First-principles data

crystal	space group	system	theory	remark	result
an extra K atom in amorphous TiSi2O6	-	Fermi level at mid-gap	HSE06 on r2SCAN geometries	not checked against measurements; a learned potential made the glass	most stable charge state 1 e
silicon (Si)	Fd-3m	Si-site C at a full 60° dislocation, Burgers vector 1/2⟨110⟩, line along ⟨110⟩, glide plane (111), core structure: glide set, with a 5/7 ring and its core atoms paired along the line, one defect per 15.4 Å of line	HSE06 on r2SCAN geometries	not checked against measurements	most stable charge state at the dislocation core with the Fermi level at mid-gap 0.00 e; most stable charge state in the bulk with the Fermi level at mid-gap 0.00 e
an extra Cd atom in organosilicate glass (SiCOH) with two methyl groups to three Si	-	Fermi level at mid-gap	r2SCAN+rVV10 on r2SCAN geometries	not checked against measurements; the glass is a bond-switching model; no lower charge was tried	most stable charge state 0.00 e
excess Li atom in non-crystalline Zn2SiO4	-	Fermi level at mid-gap	PBEsol on r2SCAN geometries	not checked against measurements; a learned potential made the glass	most stable charge state 1 e
single K interstitial in borosilicate glass containing four B per 15 Si atoms	-	Fermi level at mid-gap	PBEsol on r2SCAN geometries	not checked against measurements; the glass is a bond-switching model	most stable charge state 1 e
excess Li atom in non-crystalline WO3	-	Fermi level at mid-gap	r2SCAN+rVV10 on r2SCAN geometries	not checked against measurements; a learned potential made the glass	most stable charge state 1 e
excess Na atom in non-crystalline Y2O3	-	Fermi level at mid-gap	HSE06 on r2SCAN geometries	not checked against measurements; a learned potential made the glass	most stable charge state 1 e
extra Al atom in densified amorphous SiO2	-	Fermi level at mid-gap	r²SCAN	not checked against measurements; the glass is a bond-switching model	most stable charge state 1 e
an extra Cu atom in amorphous CaMgSi2O6	-	Fermi level at mid-gap	HSE06 on r2SCAN geometries	not checked against measurements; a learned potential made the glass	most stable charge state 1 e
excess Ca atom in non-crystalline Ta2O5	-	Fermi level at mid-gap	r2SCAN+rVV10 on r2SCAN geometries	not checked against measurements; a learned potential made the glass	most stable charge state 2 e
Cu atom added to borophosphosilicate glass (3 B : 2 P : 14 Si)	-	Fermi level at mid-gap	r²SCAN	not checked against measurements; the glass is a bond-switching model	most stable charge state 1 e
excess Cu atom in non-crystalline La2O3	-	Fermi level at mid-gap	r²SCAN	not checked against measurements; a learned potential made the glass	most stable charge state 1 e
an extra La atom in amorphous Ta2O5	-	Fermi level at mid-gap	r²SCAN	not checked against measurements; a learned potential made the glass	most stable charge state 3 e
excess K atom in non-crystalline CaMgSi2O6	-	Fermi level at mid-gap	r²SCAN	not checked against measurements; a learned potential made the glass	most stable charge state 1 e
excess Ge atom in non-crystalline Si3N4	-	Fermi level at mid-gap	DD-PBE0 on r2SCAN geometries	not checked against measurements; a learned potential made the glass; no lower charge was tried; the guest binds to a flaw of the glass in some cells	most stable charge state 0.00 e
an extra In atom in amorphous silicon oxycarbide with 9% C and no H	-	Fermi level at mid-gap	r2SCAN+rVV10 on r2SCAN geometries	not checked against measurements; the glass is a bond-switching model	most stable charge state 1 e
excess Mg atom in non-crystalline In2O3	-	Fermi level at mid-gap	r²SCAN	not checked against measurements; a learned potential made the glass	most stable charge state 2 e
an extra Zn atom in organosilicate glass (SiCOH) with one methyl group to each Si	-	Fermi level at mid-gap	PBEsol on r2SCAN geometries	not checked against measurements; the glass is a bond-switching model; no lower charge was tried	most stable charge state 0.00 e
excess Y atom in non-crystalline SiO2	-	Fermi level at mid-gap	r2SCAN+rVV10 on r2SCAN geometries	not checked against measurements; a learned potential made the glass	most stable charge state 1 e
extra Li atom in OSG (SiCOH) in which one quarter of the bridges are CH2	-	Fermi level at mid-gap	r2SCAN+rVV10 on r2SCAN geometries	not checked against measurements; the glass is a bond-switching model	most stable charge state 1 e
amorphous SiOCN with 11% H and one added Li atom	-	Fermi level at mid-gap	r²SCAN	not checked against measurements; the glass is a bond-switching model	most stable charge state 1 e
gallium(III) arsenide (GaAs)	F-43m	interstitial Cu at the As-core 90° Lomer dislocation, Burgers vector 1/2⟨110⟩, line along ⟨110⟩, glide plane (001), core structure: 5/7 ring, one defect per 16.0 Å of line	HSE06 on r2SCAN geometries	not checked against measurements; the crystal between the cell's cores is strongly sheared	equilibrium charge state q at the dislocation core for E_F = E_VBM + 47% of E_g -1 e; most stable charge state in the bulk with the Fermi level 47% of the way up the gap 1 e
indium(III) phosphide (InP)	F-43m	Si_In at the P core of the 90° Shockley partial dislocation, Burgers vector 1/6⟨112⟩, line along ⟨110⟩, glide plane (111), core structure: glide set, with the double-period reconstruction, one defect per 16.7 Å of line	HSE06 on r2SCAN geometries	not checked against measurements	most stable charge state at the dislocation core with the Fermi level at mid-gap 1 e; most stable charge state in the bulk with the Fermi level at mid-gap 1 e
extra In atom in methyl-doped organosilicate glass (SiCOH) at one CH3 to three Si	-	Fermi level at mid-gap	HSE06 on r2SCAN geometries	not checked against measurements; the glass is a bond-switching model	most stable charge state 1 e
an extra Zn atom in amorphous CaMgSi2O6	-	Fermi level at mid-gap	DD-PBE0 on r2SCAN geometries	not checked against measurements; a learned potential made the glass	most stable charge state 2 e
interstitial Co atom in fluorinated silicate glass (SiOF) containing 7% F	-	Fermi level at mid-gap	r²SCAN	not checked against measurements; the glass is a bond-switching model	most stable charge state 1 e
an extra K atom in amorphous MgSiO3	-	Fermi level at mid-gap	HSE06 on r2SCAN geometries	not checked against measurements; a learned potential made the glass	most stable charge state 1 e
GaN	P63mc	Ga vacancy at the threading mixed (a+c) dislocation, Burgers vector 1/3⟨11-23⟩, line along [0001], glide plane (1-100), lowest core structure found, one defect per 10.4 Å of line	HSE06 on r2SCAN geometries	not checked against measurements; a neighbour fills the vacancy at the core or in the bulk	most stable charge state at the dislocation core with the Fermi level at mid-gap 1 e; most stable charge state in the bulk with the Fermi level at mid-gap -1 e; (+1/-1) transition level above the bulk valence band maximum for the defect at the dislocation core 1.81 eV; (+1/0) transition level above the bulk valence band maximum for the defect in bulk material 0.71 eV; (0/-1) transition level above the bulk valence band maximum for the defect in bulk material 1.47 eV; (-1/-2) transition level above the bulk valence band maximum for the defect in bulk material 1.78 eV
excess Zn atom in non-crystalline Si3N4	-	Fermi level at mid-gap	r²SCAN	not checked against measurements; a learned potential made the glass; no lower charge was tried; the guest binds to a flaw of the glass in some cells	most stable charge state 0.00 e
extra Ga atom in OSG (SiCOH) in which one quarter of the bridges are CH2	-	Fermi level at mid-gap	HSE06 on r2SCAN geometries	not checked against measurements; the glass is a bond-switching model	most stable charge state 1 e
an extra Pb atom in organosilicate glass (SiCOH) with two methyl groups to three Si	-	Fermi level at mid-gap	HSE06 on r2SCAN geometries	not checked against measurements; the glass is a bond-switching model; a higher charge may be more stable	most stable charge state 1 e
an extra Y atom in amorphous Si3N4	-	Fermi level at mid-gap	PBEsol on r2SCAN geometries	not checked against measurements; a learned potential made the glass; the guest binds to a flaw of the glass in some cells	most stable charge state 1 e